Formula	Space group	Functional	Remark	Enthalpy of formation [eV/atom]
Ta2ZrN3	P-3m1	r²SCAN	doubtful: it includes the strain energy of another functional's geometry	-1.33